DFT (r2SCAN) predicts that GaAlB2N4 (R3m) (+1% biaxial strain in the (0001) plane) has a calculated smallest direct gap of 4.089 eV.
DD-r2SCANH predicts that BaSr<sub>2</sub>CaSe<sub>4</sub> (P2/m, monoclinic) has a calculated smallest direct gap of 3.653 eV.
DFT (r2SCAN) gives CsNa2I3 (P-3m1) a calculated smallest direct gap of 4.102 eV.
hybrid DFT (HSE06) predicts that CuHg2AlSe4 (I-4) (on the lattice of CuHg2AlS4) has a calculated smallest direct gap of 1.300 eV.
hybrid DFT (HSE06) gives TaN (I41md) a calculated smallest direct gap of 1.403 eV.
hybrid DFT (HSE06) predicts that YAlO<sub>3</sub> (Imma, orthorhombic) has a calculated smallest direct gap of 6.065 eV.
hybrid DFT (HSE06) gives Ga<sub>5</sub>P<sub>4</sub>Sb (Cm, monoclinic) a calculated smallest direct gap of 1.570 eV.
r2SCAN0+SOC predicts that BeCd2Zn5S8 (R3m) has a calculated smallest direct gap of 3.656 eV.
DFT (r2SCAN) gives AlB<sub>2</sub>N<sub>3</sub> (I-4m2, tetragonal) (+1% biaxial strain in the (001) plane) a calculated smallest direct gap of 4.093 eV.
r2SCANh predicts that AlGa3P2As2 (P3m1) (at 4 GPa) has a calculated smallest direct gap of 1.943 eV.
evGW0@PBEsol predicts that HgZn3S2Se2 (Amm2) has a calculated smallest direct gap of 1.436 eV.
hybrid DFT (HSE06) predicts that TeO3 (R-3c) (-1.6% uniaxial strain along [0001]) has a calculated smallest direct gap of 3.042 eV.
B3LYP gives Au2AsPSe8 (P1) a calculated smallest direct gap of 1.831 eV.
revTPSS gives MgGa<sub>2</sub>GeN<sub>4</sub> (I-42m, tetragonal) a calculated smallest direct gap of 2.041 eV.
DFT (r2SCAN) gives Bi2ScAlO6 (R3) (-0.75% biaxial strain in the (0001) plane) a calculated smallest direct gap of 3.502 eV.
hybrid DFT (HSE06) predicts that zinc-blende AlAs (F-43m, cubic) (-0.5% biaxial strain in the (111) plane) has a calculated smallest direct gap of 2.929 eV. In the lab, unstrained AlAs (F-43m) shows a smallest direct gap of 3.1 eV.
DFT (r2SCAN) gives InGa<sub>2</sub>Al<sub>2</sub>As<sub>5</sub> (I-4m2, tetragonal) (+3% uniaxial strain along [110], other dimensions held) a calculated smallest direct gap of 0.865 eV.
N12 gives Rb<sub>2</sub>LiYI<sub>6</sub> (Fm-3m, cubic) a calculated smallest direct gap of 2.987 eV.
hybrid DFT (HSE06) predicts that TiGe3C4 (P3m1) (on the lattice of TiSi3C4) has a calculated smallest direct gap of 2.343 eV.
HISS predicts that ZrTi<sub>3</sub>S<sub>8</sub> (R-3m, rhombohedral) (at 6 GPa) has a calculated smallest direct gap of 0.395 eV.
hybrid DFT (HSE06) predicts that K<sub>3</sub>NaZn<sub>2</sub>Se<sub>4</sub> (Cm, monoclinic) has a calculated smallest direct gap of 3.023 eV and a hole mass (harmonic mean over directions) of 0.849 m_e.
RS-DDH+SOC gives CsTaOI3Br (P1) a calculated smallest direct gap of 2.119 eV.
DFT (PBEsol) predicts that CsSrInI<sub>6</sub> (P312, trigonal) has a calculated smallest direct gap of 1.940 eV.
hybrid DFT (HSE06) predicts that Sn2CdS2Se (P3m1) (on the lattice of Pb2CdS2Se) has a calculated smallest direct gap of 0.793 eV.